First-principles data

[r2SCAN+rVV10] aminated m-HfO2(001) (3.8 μ-NH2 nm⁻², 3.8 μ-OH nm⁻²), N atom (bonded to 2 H and N; accepting an H bond from N, donating an H bond to O) of intact adsorbed N2H4, coverage 0.95 per nm² (remark: the surface is metastable, as it has a lower form): smallest bonded N–H distance = 1.01 Å, d_max(N–H) = 1.02 Å, r(N-N) = 1.43 Å, length of the hydrogen bond accepted from nitrogen, measured between H and the acceptor = 2.25 Å, H···A contact length of the donated hydrogen bond (A = O) = 2.06 Å, height above the topmost non-hydrogen atom of the adsorbate-free surface = 1.9 Å